With PBEsol, we obtain for Rb2NaLiSe2 (space group P-4m2) a wavenumber of the lowest-lying optical phonon at the Brillouin zone centre (negative if imaginary) of 58.62 cm⁻¹, a mean high-frequency relative permittivity of 4.074, a n_avg (long-wavelength limit, mean over directions) of 2.018 and a ne − no of -0.027.

With r2SCAN, we obtain for BaSrCdP2 (space group Cmc21) a wavenumber of the lowest-lying optical phonon at the Brillouin zone centre (negative if imaginary) of 66.44 cm⁻¹.

With PBEsol+DMFT, we obtain for NbW2C2 (space group R-3m) a largest persistent d-electron local moment in the paramagnet of 0.082 Bohr magnetons, a max. instantaneous d moment of 1.642 Bohr magnetons and a quasiparticle mass renormalisation of 1.014.

With PBEsol+DMFT, we obtain for MgTiPd2 (space group Fm-3m) a largest persistent d-electron local moment in the paramagnet of 0.391 Bohr magnetons, a max. instantaneous d moment of 1.696 Bohr magnetons and a quasiparticle mass renormalisation of 1.275.

Calculations on MgTlInSnS4 (space group I222) with PET-OMAD-S (machine-learned potential) yield an atomic volume of 23.9 Å3/atom.

Calculations on CaO3 (space group Aea2) with r2SCAN yield an E_f of -1.58 eV/atom.

With LDA, we obtain for Cu2InAlSe3S (space group P1) (remark: doubtful: it includes the strain energy of another functional's geometry) an E_f of -0.55 eV/atom.

With r2SCAN, we obtain for HfRh2Zn (space group Fm-3m) (constrained to the HfAu2Zn lattice) a resistivity ρ at 300 K of 24.7 μΩ-cm.

Calculations on Sn3C (space group P63mc) with LDA yield an atomic volume of 22.5 Å3/atom.

With r2SCAN, we obtain for FrK2F3 (space group P-3m1) an atomic volume of 22.1 Å3/atom.

With r2SCAN+SOC, we obtain for Ag2TlBiI4Br2 (space group P1) an atomic volume of 38.7 Å3/atom.

With PET-OMAD-S+D3(BJ) (machine-learned potential), we obtain for Ca5As7P (space group Cm) an atomic volume of 23.0 Å3/atom.

Calculations on GeSiO4 (space group Cmmm) with r2SCAN yield a distance from germanium to the furthest atom in its first coordination sphere of 1.918 angstrom.

With LDA, we obtain for CoAlSi (space group P21/m) an atomic volume of 13.0 Å3/atom.

With r2SCAN, we obtain for MoTeS4 (space group P2/m) a density of states N(E) averaged over approximately EF ± 0.2 eV of 0.176 states/eV per atom, a spin polarization near the Fermi level of 99.71 % and a largest atomic spin magnetic moment of 1.755 Bohr magnetons.

With PET-OMat-S (machine-learned potential), we obtain for chalcopyrite CuGaSe2 (space group I-42d) (+0.5% biaxial strain in the (100) plane) (remark: without LO-TO splitting) a highest phonon wavenumber at q = 0 (without LO–TO splitting) of 228 cm⁻¹. When unstrained CuGaSe2 (chalcopyrite, I-42d) is measured, the highest zone-centre phonon is 273 cm⁻¹ (single crystal, E mode, Raman).

With HISS, we obtain for SrCaAu2Ga2 (space group P-3m1) (-1.5% uniaxial strain along [1-100]) a calculated band-gap energy of 0.00 eV.

Calculations on Sc2Se2O6ClF (space group Pm) with PBEsol (remark: doubtful: the cell and its end members may not have kept one structure) yield a formation energy referenced to the P-1 phases of ScSeO3F and ScSeO3Cl of 45.16 meV atom⁻¹.

Calculations on BaSr2Mn2O8 (space group R3m) with PBEsol yield an electron band mass of 1.80 m₀.

With r2SCAN, we obtain for In3Ga2Al2P7 (space group R3m) (remark: without LO-TO splitting) a highest phonon wavenumber at q = 0 (without LO–TO splitting) of 463 cm⁻¹.

Calculations on Cu2ZnIn2Se4S (space group Cm) with r2SCAN yield an E_f of -0.63 eV/atom.

Calculations on SnSiC (space group P-3m1) (+3% uniaxial strain along [1-100]) with SevenNet-0 (machine-learned potential) yield an atomic volume of 20.5 Å3/atom.

Calculations on IrRh2Pt (space group I-4m2) with r2SCAN yield an E_f of 0.00 eV/atom.

With HSE06, we obtain for ZrAgCu (space group I4mm) a Hill-averaged shear modulus GH of 34.08 GPa, a Young's modulus (Voigt–Reuss–Hill average) of 93.44 GPa, a C11 of 134.9 GPa, a C12 of 126.7 GPa, a C13 of 94.81 GPa and a C33 of 185.2 GPa.

With LDA, we obtain for half-Heusler TiIrSb (space group F-43m) (remark: doubtful: it includes the strain energy of another functional's geometry) an E_f of -0.71 eV/atom.

Calculations on AgAu5Ga2 (space group I4/mmm) with PET-MAD-S 1.6 (machine-learned potential) (remark: doubtful: it relaxed to a cell whose proportions differ from the given one's by over 8%) yield an atomic volume of 17.5 Å3/atom.

With PBEsol, we obtain for MgIn2Cl4 (space group C2/m) a mean high-frequency relative permittivity of 4.499 and a n_avg (long-wavelength limit, mean over directions) of 2.121.

With r2SCAN, we obtain for HfTiAl6 (space group P4/mmm) a density of states N(E) averaged over approximately EF ± 0.2 eV of 0.520 states/eV per atom.

Calculations on Ba2Sc2Ag2S4TeSe (space group Amm2) with RS-DDH yield a calculated band-gap energy of 1.56 eV.

With SG4, we obtain for ZrCdGa2 (space group P4/mmm) (at 1.5 GPa) an atomic volume of 17.6 Å3/atom.

Calculations on La2Au2Zn4InGa (space group C222) with HSE06 (remark: doubtful: the cell and its end members may not have kept one structure) yield a formation energy referenced to the I-4m2 phases of LaAuZn2In and LaAuZn2Ga of 0.429 meV atom⁻¹.

With r2SCAN, we obtain for YbNi4Zn (space group F-43m) (remark: doubtful) a density of states N(E) averaged over approximately EF ± 0.2 eV of 0.869 states/eV per atom and a spin polarization near the Fermi level of -49.25 %.